Relaxed structures from a DFT study of an O vacancy holding one H in amorphous In-Ti oxide (In:Ti = 5:1)

They can include metastable forms and reference structures, such as a clean host or a free molecule. Learned potentials proposed many of the starting structures, and made any amorphous part.

A periodic cell (HIn50O94Ti10, charge +1), relaxed in r2SCAN:
155
Lattice="12.5482 0 0 0 12.5482 0 0 0 12.5482" pbc="T T T"
Ti 9.474 0.971 0.039
O 7.324 1.355 0.167
In 1.896 8.56 0.218
In 2.756 12.081 0.204
O 11.419 1.414 0.324
In 8.327 8.869 0.314
O 11.023 4.888 0.365
Ti 0.421 5.39 0.375
O 8.982 6.833 0.417
O 11.846 10.89 0.54
O 1.882 6.439 0.568
O 11.72 7.45 0.642
Ti 5.317 9.431 0.584
O 7.007 10.539 0.773
In 5.91 12.446 0.753
O 9.397 2.883 0.886
O 3.939 8.133 0.86
O 4.123 0.979 1.038
In 7.152 5.83 1.134
O 4.364 10.844 1.155
O 6.57 8.026 1.399
O 4.994 5.717 1.548
O 9.311 0.181 1.675
In 11.403 9.326 1.847
In 11.271 3.13 1.875
O 3.266 3.401 1.917
In 12.134 12.475 1.883
In 10.292 6.259 1.957
In 7.873 2.087 2.108
O 0.298 4.552 2.139
O 1.067 8.99 2.117
O 9.289 9.498 2.091
O 1.688 12.132 2.091
O 7.019 3.984 2.423
O 6.742 0.301 2.703
In 8.176 11.177 2.687
In 3.963 7.255 2.816
In 3.266 1.149 2.928
In 5.01 3.987 2.891
O 8.272 6.298 2.975
O 11.501 1.464 3.17
In 2.178 10.46 3.236
O 10.298 4.497 3.334
O 2.195 6.352 3.326
O 11.115 7.692 3.297
In 1.952 4.271 3.476
O 3.794 9.198 3.501
O 11.784 10.904 3.456
In 7.115 7.965 3.567
In 0.664 7.578 3.809
O 6.798 9.992 3.831
O 1.814 2.205 3.883
O 5.007 2.091 4.044
O 3.563 11.951 4.115
O 8.393 2.315 4.222
In 8.26 4.622 4.319
O 5.353 6.966 4.384
O 3.906 4.572 4.596
In 6.741 0.962 4.727
In 10.122 1.065 4.699
In 5.015 10.452 4.673
O 8.6 12.083 4.662
O 1.092 9.394 4.881
In 11.403 4.579 5.158
In 10.191 7.576 5.213
Ti 12.284 10.86 5.252
O 0.964 12.252 5.264
O 12.236 6.554 5.391
O 8.123 7.887 5.362
O 0.937 4.141 5.476
In 0.772 1.91 5.617
O 6.667 4.701 5.63
O 11.186 2.548 5.802
In 4.415 2.942 5.921
O 9.701 5.603 5.914
Ti 4.505 6.126 5.912
O 10.791 9.43 5.947
O 10.942 12.082 6.036
O 5.677 12.166 5.966
O 2.808 6.849 6.077
In 2.948 12.092 6.168
O 3.713 10.176 6.276
In 9.153 10.877 6.358
O 2.886 1.667 6.641
O 6.267 2.07 6.721
In 2.191 8.873 6.727
In 1.122 5.735 6.898
O 4.408 4.572 7.233
O 5.152 7.17 7.25
In 7.066 7.888 7.181
O 0.342 10.47 7.201
In 7.158 3.98 7.503
O 8.011 12.307 7.516
Ti 6.343 0.344 7.619
O 8.409 9.386 7.551
O 0.422 1.569 7.694
O 0.658 7.662 7.701
In 11.033 2.754 8.036
O 9.161 3.717 7.982
O 11.927 4.764 7.981
In 11.613 9.033 8.042
O 2.11 12.079 8.098
In 11.942 12.207 8.077
In 9.881 5.692 8.199
O 7.711 6.217 8.363
O 10.363 0.905 8.523
Ti 2.285 1.325 8.577
H 4.065 1.858 8.693
O 5.217 11.839 8.724
O 2.765 9.087 8.786
O 6.063 9.21 8.796
O 2.135 5.511 8.851
O 10.356 7.623 8.963
O 10.499 10.646 8.956
In 4.252 4.716 9.315
O 6.68 1.235 9.396
O 6.361 4.132 9.417
In 8.873 9.211 9.545
In 8.737 0.32 9.584
In 4.461 8.146 9.555
In 1.29 7.484 9.707
O 1.702 2.543 9.791
In 1.846 10.785 9.759
In 0.641 4.404 9.896
Ti 6.024 10.619 9.978
O 0.191 9.315 10.064
O 7.756 10.966 10.126
O 3.006 0.29 10.221
Ti 4.787 0.726 10.161
O 11.539 3.077 10.237
O 0.139 12.204 10.156
Ti 7.29 6.057 10.256
O 5.304 6.399 10.298
O 9.41 5.525 10.364
O 7.685 7.738 10.729
O 8.889 2.139 10.883
O 12.527 6.209 10.861
In 6.865 2.804 11.04
O 2.896 7.622 10.998
In 11.343 10.733 11.059
In 0.167 1.552 11.154
O 4.867 2.172 11.261
O 3.593 4.472 11.264
In 10.601 7.068 11.349
O 5.297 9.365 11.306
O 5.364 11.966 11.292
In 9.928 3.844 11.449
O 9.913 9.129 11.438
O 9.811 12.251 11.357
O 7.194 4.843 11.812
O 2.164 10.386 11.791
O 1.021 3.958 12.05
In 3.902 6.215 12.271
In 3.079 2.818 12.419
O 1.676 1.295 12.503

A periodic cell (HIn50O94Ti10, charge +1), relaxed in HSE06:
155
Lattice="12.5482 0 0 0 12.5482 0 0 0 12.5482" pbc="T T T"
Ti 9.477 0.968 0.045
O 7.334 1.355 0.162
In 1.925 8.585 0.242
In 2.759 12.075 0.247
O 11.433 1.396 0.323
In 8.342 8.868 0.341
O 11.027 4.876 0.37
Ti 0.412 5.378 0.372
O 8.96 6.829 0.424
O 11.828 10.872 0.547
O 1.844 6.462 0.578
Ti 5.338 9.432 0.596
O 11.669 7.439 0.663
In 5.921 12.447 0.733
O 7.012 10.532 0.769
O 9.413 2.862 0.891
O 3.946 8.133 0.865
O 4.127 0.955 1.069
In 7.127 5.836 1.125
O 4.39 10.835 1.147
O 6.575 8.031 1.401
O 4.976 5.718 1.54
O 9.301 0.158 1.643
In 11.269 3.119 1.882
O 3.281 3.395 1.917
In 11.401 9.312 1.856
In 12.115 12.45 1.888
In 10.273 6.259 1.958
In 7.867 2.089 2.092
O 0.311 4.513 2.115
O 1.063 8.988 2.123
O 9.298 9.516 2.092
O 1.671 12.122 2.098
O 7.003 3.976 2.407
O 6.751 0.304 2.688
In 8.159 11.168 2.693
In 3.935 7.272 2.818
In 5.009 4 2.9
In 3.283 1.155 2.955
O 8.249 6.289 2.969
O 11.477 1.443 3.153
O 10.306 4.506 3.334
O 2.181 6.352 3.336
O 11.114 7.679 3.307
In 2.145 10.464 3.266
In 1.951 4.267 3.472
O 3.765 9.211 3.517
O 11.796 10.884 3.471
In 7.084 7.944 3.588
In 0.658 7.582 3.827
O 6.755 9.974 3.809
O 1.829 2.209 3.903
O 5.013 2.094 4.054
O 3.535 11.96 4.142
O 8.4 2.3 4.196
In 8.267 4.614 4.298
O 5.334 6.914 4.329
O 3.901 4.548 4.596
O 8.61 12.072 4.649
In 6.747 0.968 4.706
In 10.124 1.059 4.695
In 4.994 10.472 4.677
O 1.085 9.393 4.901
In 11.397 4.589 5.164
In 10.191 7.581 5.214
Ti 12.259 10.852 5.268
O 0.922 12.253 5.264
O 12.238 6.559 5.401
O 8.133 7.905 5.354
O 0.922 4.153 5.473
In 0.771 1.927 5.625
O 6.707 4.654 5.623
O 11.185 2.551 5.786
In 4.42 2.934 5.933
O 9.713 5.616 5.912
Ti 4.491 6.118 5.898
O 5.75 12.149 5.947
O 10.777 9.429 5.955
O 10.927 12.077 6.035
O 2.807 6.848 6.101
In 2.861 12.077 6.179
O 3.685 10.199 6.276
In 9.144 10.885 6.355
O 2.904 1.646 6.656
O 6.265 2.061 6.722
In 2.212 8.858 6.745
In 1.112 5.743 6.906
O 5.215 7.179 7.114
O 4.396 4.584 7.221
In 7.102 7.886 7.187
O 0.316 10.478 7.193
In 7.183 3.968 7.498
O 8.036 12.335 7.515
Ti 6.367 0.339 7.591
O 8.377 9.422 7.562
O 0.42 1.571 7.68
O 0.672 7.673 7.718
In 11.045 2.747 8.028
O 9.182 3.719 7.973
O 11.928 4.758 7.99
In 11.623 9.036 8.05
O 2.053 12.087 8.114
In 11.955 12.213 8.085
In 9.887 5.689 8.207
O 7.726 6.21 8.353
O 10.383 0.907 8.542
Ti 2.309 1.33 8.589
H 4.076 1.896 8.701
O 5.259 11.859 8.713
O 2.765 9.092 8.813
O 6.018 9.217 8.811
O 2.12 5.514 8.861
O 10.35 7.628 8.929
O 10.518 10.63 8.976
In 4.258 4.74 9.303
O 6.695 1.243 9.389
O 6.361 4.132 9.394
In 8.889 9.211 9.54
In 8.741 0.343 9.586
In 1.281 7.486 9.724
In 4.446 8.198 9.663
O 1.688 2.544 9.759
In 1.83 10.789 9.771
In 0.636 4.405 9.895
Ti 6.044 10.63 9.964
Ti 4.823 0.738 10.145
O 0.198 9.318 10.076
O 7.763 10.964 10.099
O 3.049 0.32 10.161
O 11.557 3.068 10.246
Ti 7.273 6.064 10.236
O 5.303 6.412 10.23
O 0.132 12.197 10.175
O 9.424 5.521 10.372
O 7.687 7.72 10.688
O 8.887 2.161 10.89
O 12.513 6.213 10.865
In 6.872 2.825 11.029
O 2.879 7.613 11.027
In 11.326 10.734 11.067
In 0.175 1.541 11.156
O 4.895 2.157 11.272
O 3.634 4.464 11.265
O 5.322 9.388 11.327
O 5.376 11.973 11.27
In 9.955 3.838 11.44
In 10.583 7.059 11.366
O 9.899 9.114 11.437
O 9.803 12.266 11.352
O 7.164 4.87 11.795
O 2.182 10.402 11.798
O 1.046 3.988 12.039
In 3.841 6.187 12.308
In 3.118 2.808 12.422
O 1.725 1.293 12.45

A periodic cell (HIn50O94Ti10, net moment 1 μB), relaxed in r2SCAN:
155
Lattice="12.5482 0 0 0 12.5482 0 0 0 12.5482" pbc="T T T"
Ti 9.443 0.987 0.085
O 1.642 1.259 0.061
O 7.333 1.348 0.172
In 1.625 8.408 0.233
In 2.701 11.978 0.242
In 8.339 8.874 0.314
O 11.416 1.421 0.437
O 11.057 4.975 0.432
Ti 0.471 5.255 0.422
O 9.089 6.877 0.396
O 11.975 7.709 0.49
Ti 5.288 9.369 0.599
O 11.858 10.963 0.562
O 1.933 6.288 0.671
In 5.926 12.388 0.739
O 3.877 8.133 0.771
O 7.009 10.495 0.807
O 9.395 2.918 0.916
O 4.142 0.939 1.025
In 7.133 5.825 1.072
O 4.356 10.815 1.157
O 4.976 5.586 1.294
O 6.569 7.968 1.338
O 9.3 0.242 1.753
In 11.252 3.103 1.916
In 11.451 9.387 1.866
In 12.245 12.5 1.913
In 10.257 6.268 2
O 9.353 9.538 2.043
In 7.787 2.078 2.108
O 3.325 3.338 2.067
O 0.369 4.378 2.164
O 1.13 9 2.225
O 1.773 12.148 2.214
O 7.032 4.002 2.389
In 3.897 7.184 2.615
O 6.725 0.251 2.705
In 8.142 11.113 2.718
O 8.288 6.29 2.914
In 3.463 1.099 2.983
In 5.074 4.203 3.059
O 11.176 7.678 3.247
O 11.726 1.502 3.343
O 10.321 4.489 3.349
In 2.377 10.42 3.257
O 2.218 6.291 3.402
O 11.781 10.96 3.472
In 2.002 4.21 3.55
O 3.858 9.021 3.599
In 6.989 7.824 3.651
O 5.394 6.374 3.833
In 0.734 7.603 3.848
O 6.748 9.88 3.776
O 5.135 2.148 4.017
O 3.737 11.857 4.144
O 8.381 2.265 4.189
In 8.299 4.587 4.241
O 2.347 2.161 4.431
In 6.722 0.89 4.743
In 10.066 1.024 4.662
O 8.618 12.016 4.673
O 3.867 4.555 4.83
O 1.118 9.432 4.913
In 5.09 10.158 4.944
In 11.364 4.619 5.207
In 10.241 7.631 5.197
Ti 12.336 10.869 5.236
O 1.008 12.274 5.245
In 0.496 1.833 5.345
O 8.213 7.894 5.313
O 0.838 4.099 5.38
O 12.268 6.585 5.39
O 6.755 4.706 5.529
O 11.03 2.568 5.798
In 4.156 2.726 5.85
Ti 4.548 6.242 5.779
O 9.722 5.665 5.94
O 5.42 7.936 5.889
O 10.865 9.487 5.95
O 5.806 12.06 6.031
O 11.011 12.148 6.051
O 2.839 6.9 6.161
In 3.031 12.198 6.186
O 3.628 10.255 6.386
In 9.224 10.956 6.463
O 6.124 2.097 6.736
In 2.178 8.909 6.792
In 1.15 5.714 6.869
In 7.051 7.939 7.125
O 4.925 5.441 7.346
O 0.45 10.548 7.252
In 7.053 4.069 7.448
O 0.49 1.721 7.498
O 8.374 9.443 7.534
O 8.096 12.48 7.493
O 3.129 3.17 7.637
Ti 6.362 0.413 7.66
O 0.646 7.672 7.679
O 11.916 4.76 7.949
In 10.958 2.815 8.028
O 9.076 3.763 7.994
In 11.655 9.108 8.027
In 12.074 12.287 8.078
In 9.843 5.727 8.184
O 2.196 12.38 8.165
O 7.642 6.276 8.343
Ti 2.233 1.702 8.392
O 10.503 0.948 8.62
H 4.139 1.356 8.659
O 5.306 11.739 8.734
O 2.081 5.519 8.837
O 5.979 9.019 8.779
O 10.386 7.653 8.886
O 2.732 9.121 8.877
O 10.5 10.711 8.882
In 4.141 4.613 9.155
O 6.76 1.192 9.402
O 6.258 4.082 9.379
In 8.933 9.152 9.498
In 8.802 0.317 9.579
In 1.23 7.492 9.681
In 4.373 8.195 9.794
In 1.857 10.834 9.835
O 1.655 2.424 9.896
In 0.638 4.378 9.903
Ti 6.123 10.556 9.926
O 0.135 9.324 10.027
O 7.855 10.897 10.011
Ti 4.729 0.533 10.209
Ti 7.207 6.083 10.235
O 0.144 12.211 10.194
O 11.525 3.106 10.289
O 9.48 5.589 10.345
O 5.257 6.37 10.34
O 7.67 7.727 10.747
O 3.139 12.378 10.664
O 8.905 2.158 10.912
O 0.016 6.169 10.884
In 6.835 2.745 10.959
O 2.775 7.527 11.036
In 11.347 10.744 11.073
In 0.138 1.549 11.24
O 4.845 2.046 11.219
O 3.502 4.324 11.154
O 5.73 11.917 11.239
O 5.298 9.388 11.316
In 10.681 7.103 11.364
O 9.923 9.142 11.405
O 9.812 12.267 11.402
In 9.868 3.914 11.484
O 7.298 4.817 11.746
O 1.964 10.255 11.905
O 1.01 3.854 12.067
In 3.847 6.08 12.157
In 3.147 2.72 12.497

A periodic cell (HIn50O94Ti10, net moment 1 μB), relaxed in HSE06:
155
Lattice="12.5482 0 0 0 12.5482 0 0 0 12.5482" pbc="T T T"
O 1.695 1.269 0.022
Ti 9.45 0.994 0.082
O 7.345 1.353 0.169
In 1.617 8.416 0.248
In 8.354 8.88 0.337
In 2.718 11.979 0.25
O 11.437 1.41 0.439
O 11.068 4.994 0.441
Ti 0.475 5.239 0.416
O 9.094 6.888 0.415
O 11.984 7.756 0.472
Ti 5.297 9.369 0.59
O 11.823 10.957 0.574
O 1.914 6.294 0.652
In 5.942 12.39 0.724
O 3.884 8.14 0.78
O 7.013 10.489 0.811
O 9.42 2.912 0.918
O 4.157 0.93 1.05
In 7.112 5.837 1.061
O 4.385 10.817 1.122
O 4.968 5.606 1.297
O 6.577 7.974 1.331
O 9.289 0.235 1.716
In 11.26 3.086 1.927
In 11.446 9.376 1.872
In 12.228 12.477 1.924
In 10.234 6.25 2.016
In 7.794 2.074 2.093
O 3.336 3.349 2.058
O 0.378 4.345 2.145
O 9.356 9.553 2.055
O 1.12 8.993 2.242
O 1.758 12.137 2.198
O 7.013 3.985 2.382
In 3.889 7.208 2.628
O 6.733 0.253 2.696
In 8.128 11.108 2.721
O 8.261 6.268 2.906
In 3.458 1.1 2.992
In 5.062 4.208 3.045
O 11.168 7.652 3.246
O 11.696 1.481 3.336
In 2.331 10.426 3.282
O 10.319 4.485 3.36
O 2.209 6.299 3.387
In 2.001 4.217 3.543
O 11.795 10.941 3.489
O 3.835 9.048 3.596
In 6.983 7.813 3.667
O 5.377 6.393 3.843
O 6.735 9.865 3.786
In 0.731 7.606 3.86
O 5.119 2.143 4.027
O 8.384 2.246 4.169
In 8.29 4.562 4.214
O 3.7 11.864 4.151
O 2.317 2.176 4.396
In 6.716 0.901 4.726
In 10.066 1.02 4.673
O 8.628 12.01 4.658
O 3.875 4.549 4.814
O 1.11 9.433 4.931
In 5.067 10.199 4.915
In 11.361 4.627 5.216
In 10.243 7.633 5.206
O 0.98 12.276 5.247
O 8.216 7.887 5.308
Ti 12.319 10.867 5.254
In 0.501 1.842 5.352
O 0.829 4.116 5.375
O 12.277 6.592 5.394
O 6.8 4.674 5.538
O 11.038 2.568 5.79
Ti 4.53 6.245 5.788
In 4.163 2.734 5.85
O 5.415 7.9 5.929
O 9.754 5.687 5.964
O 10.86 9.481 5.955
O 5.838 12.064 6.012
O 10.992 12.134 6.05
O 2.829 6.9 6.164
In 2.978 12.189 6.198
O 3.617 10.262 6.368
In 9.208 10.949 6.442
O 6.129 2.083 6.734
In 2.191 8.907 6.803
In 1.139 5.727 6.877
In 7.06 7.941 7.129
O 0.425 10.562 7.243
O 4.892 5.412 7.321
O 0.489 1.708 7.49
In 7.072 4.052 7.452
O 8.373 9.449 7.531
O 8.098 12.471 7.489
Ti 6.379 0.402 7.642
O 3.14 3.142 7.634
O 0.662 7.684 7.697
In 10.957 2.812 8.021
O 9.09 3.772 7.994
O 11.918 4.747 7.961
In 11.665 9.112 8.036
In 12.063 12.284 8.097
In 9.841 5.732 8.2
O 2.177 12.382 8.189
O 7.638 6.277 8.344
Ti 2.226 1.698 8.387
O 10.493 0.951 8.605
H 4.12 1.342 8.678
O 5.34 11.75 8.734
O 2.07 5.508 8.84
O 5.975 9.033 8.79
O 10.381 7.662 8.854
O 2.737 9.136 8.886
O 10.52 10.698 8.911
In 4.137 4.618 9.152
O 6.779 1.2 9.382
O 6.249 4.082 9.362
In 8.947 9.149 9.492
In 8.799 0.33 9.579
In 1.23 7.496 9.697
In 4.373 8.219 9.81
O 1.643 2.427 9.869
In 0.62 4.382 9.894
Ti 6.146 10.558 9.92
In 1.854 10.834 9.864
O 0.146 9.331 10.03
O 7.866 10.889 9.994
Ti 4.748 0.519 10.209
Ti 7.178 6.097 10.227
O 0.139 12.211 10.209
O 11.537 3.09 10.298
O 5.243 6.384 10.314
O 9.516 5.591 10.362
O 7.67 7.708 10.727
O 3.186 12.338 10.674
O 8.9 2.186 10.918
In 6.84 2.756 10.938
O 0.01 6.175 10.878
O 2.777 7.537 11.038
In 11.337 10.743 11.082
In 0.162 1.548 11.248
O 4.869 2.024 11.219
O 3.546 4.32 11.168
O 5.768 11.923 11.225
O 5.318 9.399 11.317
In 10.682 7.103 11.393
O 9.91 9.134 11.404
O 9.809 12.291 11.391
In 9.904 3.912 11.478
O 7.264 4.851 11.734
O 1.952 10.262 11.931
O 1.014 3.871 12.049
In 3.828 6.084 12.163
In 3.193 2.712 12.499

A periodic cell (HIn50O94Ti10, charge -1), relaxed in r2SCAN:
155
Lattice="12.5482 0 0 0 12.5482 0 0 0 12.5482" pbc="T T T"
Ti 9.44 0.977 0.09
O 1.659 1.279 0.052
O 7.334 1.352 0.17
In 1.63 8.41 0.244
In 2.701 11.984 0.242
In 8.337 8.867 0.322
O 11.415 1.414 0.436
O 11.041 4.972 0.422
Ti 0.458 5.28 0.413
O 9.076 6.867 0.396
O 11.962 7.681 0.506
Ti 5.292 9.369 0.597
O 11.838 10.946 0.57
O 1.933 6.298 0.682
In 5.934 12.385 0.734
O 3.873 8.147 0.775
O 7.017 10.494 0.803
O 9.392 2.909 0.916
O 4.152 0.946 1.007
In 7.125 5.818 1.078
O 4.369 10.824 1.138
O 4.986 5.61 1.301
O 6.563 7.971 1.344
O 9.295 0.224 1.743
In 11.253 3.104 1.91
In 11.452 9.378 1.884
In 12.231 12.484 1.919
O 3.374 3.398 2.03
In 10.255 6.269 1.997
O 9.353 9.525 2.049
In 7.781 2.082 2.107
O 0.348 4.41 2.158
O 1.129 8.993 2.231
O 1.758 12.123 2.191
O 7.027 4.003 2.402
In 3.905 7.179 2.611
O 6.733 0.248 2.699
In 8.139 11.098 2.73
O 8.28 6.293 2.919
In 3.461 1.083 2.96
In 5.078 4.188 3.128
O 11.685 1.491 3.327
O 10.322 4.492 3.346
O 11.178 7.667 3.253
In 2.374 10.424 3.281
O 2.236 6.287 3.422
In 2.003 4.213 3.518
O 11.772 10.953 3.473
O 3.854 9.01 3.602
In 6.958 7.808 3.681
O 6.737 9.867 3.772
O 5.371 6.334 3.851
In 0.746 7.6 3.86
O 5.11 2.135 4.008
O 3.762 11.849 4.096
O 2.178 2.181 4.182
O 8.377 2.258 4.185
In 8.311 4.588 4.246
In 6.704 0.9 4.734
In 10.057 1.014 4.669
O 8.636 11.996 4.669
O 3.859 4.483 4.922
O 1.119 9.432 4.904
In 5.074 10.175 4.947
In 11.383 4.622 5.198
In 10.235 7.627 5.197
Ti 12.347 10.887 5.242
O 1.015 12.273 5.235
In 0.486 1.831 5.304
O 8.205 7.86 5.321
O 0.855 4.12 5.393
O 12.265 6.595 5.394
O 6.775 4.699 5.539
O 11.024 2.573 5.78
Ti 4.514 6.238 5.795
O 5.418 7.955 5.85
In 4.036 2.556 5.894
O 9.733 5.652 5.936
O 10.846 9.479 5.949
O 5.91 12.006 6.026
O 11.03 12.155 6.061
O 2.825 6.937 6.162
In 3.091 12.351 6.202
O 3.588 10.358 6.374
In 9.244 10.946 6.47
O 6.172 2.057 6.727
In 2.172 8.971 6.799
In 1.152 5.735 6.874
In 7.027 7.926 7.122
O 0.427 10.519 7.219
O 0.515 1.792 7.447
In 7.065 4.021 7.437
O 4.941 5.562 7.387
O 8.36 9.432 7.527
O 8.171 12.494 7.503
Ti 6.418 0.39 7.643
O 0.646 7.694 7.676
O 3.195 3.245 7.771
In 10.985 2.811 8.013
O 9.091 3.742 7.992
O 11.913 4.77 7.955
In 11.641 9.107 8.027
In 12.19 12.308 8.085
In 9.842 5.716 8.18
O 2.018 12.371 8.242
O 7.658 6.279 8.346
Ti 2.237 1.726 8.378
O 10.592 0.941 8.644
H 4.069 1.272 8.65
O 5.325 11.737 8.722
O 5.971 9.01 8.774
O 2.064 5.559 8.851
O 10.387 7.642 8.892
O 2.74 9.131 8.884
O 10.488 10.701 8.89
In 4.155 4.633 9.161
O 6.776 1.185 9.385
O 6.282 4.088 9.367
In 8.928 9.141 9.49
In 8.857 0.305 9.563
In 1.23 7.503 9.679
In 4.373 8.185 9.796
O 1.63 2.419 9.885
In 0.644 4.387 9.906
Ti 6.127 10.553 9.92
In 1.857 10.844 9.858
O 0.134 9.327 10.027
O 7.857 10.891 9.993
Ti 4.747 0.528 10.198
Ti 7.22 6.074 10.23
O 11.528 3.12 10.296
O 9.468 5.581 10.342
O 0.121 12.199 10.258
O 5.264 6.365 10.354
O 7.67 7.721 10.745
O 3.176 12.359 10.682
O 8.917 2.145 10.9
In 6.85 2.736 10.941
O 0.01 6.179 10.89
O 2.776 7.527 11.041
In 11.334 10.734 11.078
In 0.136 1.551 11.244
O 4.855 2.054 11.189
O 3.5 4.333 11.156
O 5.756 11.918 11.231
O 5.303 9.385 11.312
In 10.67 7.095 11.363
O 9.914 9.129 11.408
O 9.793 12.25 11.41
In 9.866 3.906 11.48
O 7.304 4.803 11.748
O 1.96 10.253 11.917
O 1.006 3.877 12.069
In 3.849 6.08 12.168
In 3.172 2.732 12.5

A periodic cell (HIn50O94Ti10, charge -1), relaxed in HSE06:
155
Lattice="12.5482 0 0 0 12.5482 0 0 0 12.5482" pbc="T T T"
O 1.712 1.293 0.016
Ti 9.447 0.984 0.086
O 7.344 1.359 0.167
In 2.719 11.986 0.247
In 1.622 8.419 0.254
In 8.351 8.874 0.349
O 11.435 1.406 0.437
O 11.046 4.994 0.426
Ti 0.457 5.271 0.401
O 9.078 6.88 0.418
O 11.972 7.724 0.49
Ti 5.299 9.368 0.589
O 11.803 10.939 0.581
O 1.914 6.305 0.66
In 5.949 12.388 0.721
O 3.876 8.158 0.784
O 7.021 10.489 0.81
O 9.417 2.904 0.919
O 4.167 0.94 1.033
In 7.102 5.829 1.071
O 4.396 10.826 1.106
O 4.975 5.635 1.305
O 6.568 7.979 1.338
O 9.28 0.218 1.705
In 11.262 3.086 1.92
In 11.447 9.366 1.889
In 12.217 12.462 1.927
O 3.39 3.415 2.025
In 10.231 6.251 2.014
In 7.788 2.079 2.093
O 0.351 4.385 2.132
O 9.355 9.541 2.064
O 1.12 8.983 2.245
O 1.743 12.106 2.17
O 7.008 3.986 2.4
In 3.9 7.195 2.619
O 6.741 0.25 2.692
In 8.121 11.092 2.734
O 8.252 6.272 2.915
In 3.454 1.086 2.97
In 5.069 4.19 3.132
O 11.651 1.467 3.314
O 11.17 7.642 3.251
In 2.337 10.426 3.296
O 10.321 4.487 3.356
O 2.227 6.291 3.405
In 1.999 4.217 3.507
O 11.788 10.934 3.487
O 3.831 9.026 3.602
In 6.949 7.794 3.706
O 6.721 9.85 3.783
O 5.353 6.342 3.863
In 0.746 7.604 3.87
O 5.092 2.13 4.02
O 2.113 2.181 4.11
O 3.73 11.85 4.09
O 8.378 2.238 4.168
In 8.306 4.564 4.224
In 6.695 0.908 4.717
In 10.056 1.007 4.674
O 8.644 11.987 4.656
O 3.861 4.471 4.921
O 1.111 9.435 4.919
In 5.051 10.197 4.928
In 11.384 4.628 5.207
In 10.24 7.626 5.205
O 0.992 12.273 5.241
In 0.492 1.839 5.309
O 8.213 7.855 5.32
Ti 12.333 10.889 5.256
O 0.85 4.136 5.39
O 12.274 6.601 5.396
O 6.819 4.662 5.549
O 11.035 2.57 5.769
Ti 4.492 6.246 5.805
In 4.061 2.56 5.918
O 5.422 7.932 5.876
O 9.762 5.668 5.955
O 10.843 9.472 5.956
O 5.919 12.022 6.011
O 11.014 12.14 6.054
O 2.813 6.947 6.163
In 3.06 12.358 6.195
O 3.574 10.372 6.358
In 9.233 10.934 6.448
O 6.179 2.047 6.732
In 2.173 8.984 6.812
In 1.142 5.751 6.88
In 7.037 7.93 7.128
O 0.407 10.531 7.216
O 0.519 1.791 7.439
In 7.092 4.002 7.443
O 4.904 5.554 7.37
O 8.359 9.438 7.528
O 8.169 12.473 7.5
Ti 6.434 0.378 7.632
O 0.658 7.707 7.692
O 3.221 3.225 7.792
In 10.989 2.807 8.002
O 9.11 3.749 7.992
O 11.912 4.759 7.963
In 11.648 9.112 8.039
In 12.192 12.31 8.102
In 9.842 5.72 8.194
O 7.656 6.279 8.344
O 1.998 12.38 8.26
Ti 2.233 1.727 8.375
O 10.585 0.939 8.617
H 4.054 1.252 8.663
O 5.36 11.746 8.725
O 5.965 9.023 8.783
O 2.048 5.552 8.854
O 10.381 7.649 8.863
O 2.744 9.147 8.892
O 10.504 10.686 8.924
In 4.154 4.634 9.163
O 6.802 1.19 9.367
O 6.28 4.088 9.351
In 8.942 9.137 9.486
In 8.859 0.313 9.56
In 1.23 7.507 9.692
In 4.373 8.205 9.809
O 1.617 2.423 9.86
In 0.622 4.392 9.895
Ti 6.149 10.55 9.918
In 1.853 10.847 9.881
O 0.145 9.334 10.031
O 7.865 10.879 9.986
Ti 4.763 0.512 10.198
Ti 7.196 6.084 10.224
O 11.538 3.103 10.302
O 5.252 6.377 10.329
O 0.115 12.201 10.273
O 9.494 5.582 10.358
O 7.67 7.701 10.723
O 3.216 12.324 10.686
O 8.914 2.171 10.906
In 6.857 2.745 10.922
O -0.001 6.186 10.882
O 2.779 7.536 11.041
In 11.324 10.733 11.085
O 4.88 2.031 11.185
O 3.547 4.327 11.176
O 5.785 11.921 11.219
In 0.162 1.552 11.253
O 5.323 9.391 11.315
In 10.667 7.094 11.393
O 9.902 9.12 11.41
O 9.792 12.275 11.397
In 9.9 3.904 11.473
O 7.269 4.835 11.74
O 1.95 10.262 11.938
O 1.004 3.9 12.047
In 3.832 6.085 12.173
In 3.222 2.725 12.507
